W$_{2}$N (ditungsten nitride) (Pmmn) by DFT-LDA → density of states within about 0.2 eV of the Fermi level 0.313 states/eV per atom
Ba$_{2}$CuAgO$_{8}$ (P1) by LC-ωPBE → bulk modulus 59 GPa
La$_{2}$Mn$_{4}$AlGa$_{3}$C$_{2}$ (I4mm) by PBEsol+DMFT → largest lasting moment of a d shell in the paramagnet 1.690 μB, largest instantaneous moment of a d shell 2.539 μB, mass enhancement of the quasiparticles 3.646
ZrAu2 (I4/mmm) by r2SCAN meta-GGA → lowest optical phonon at the zone centre (negative if imaginary) 99.32 cm⁻¹
NaRbS (P4$_{2}$/mmc) by PBEsol+D3 → hole mass (harmonic mean over directions) 2.181 m_e
In$_{2}$GaTe$_{3}$ (P$\bar{3}$m1), under biaxial strain of +2% in the (0001) plane, other dimensions fixed by r2SCAN meta-GGA → resistivity from phonons at 300 K (in the basal plane) 56.35 μΩ cm, resistivity from phonons at 300 K (along c) 52.42 μΩ cm, electron-phonon coupling constant λ 0.905, electrons' mean free path at 300 K 3.505 nm
Ba$_{2}$SH$_{2}$ (P$\bar{3}$m1), 1.5 GPa by r2SCAN meta-GGA → change in volume -3.828 %
LaO$_{2}$ (C2/m) by HSE12 → volume 15.3 Å³ per atom
CuInS$_{2}$ (copper indium sulfide) (R3m) by r2SCAN meta-GGA → density 4.738 g/cm³, mean distance to the nearest neighbour 2.352 Å, lattice constant a 3.919 Å, lattice constant c 19.17 Å, shortest distance from Cu to another atom 2.303 Å [experiment: CuInS2 (roquesite, I-42d): density 4.78 g/cm³ (calculated from cell, X-ray cell)]
Mg$_{3}$Cu$_{3}$Ge (R$\bar{3}$m) by AM05 → volume 16.4 Å³ per atom
Ge$_{2}$Si (P$\bar{3}$m1) by HSE06 hybrid DFT → calculated smallest direct gap 1.230 eV
CaAuF5 (P-1) by DFT (PBEsol) → volume 17.5 Å³ per atom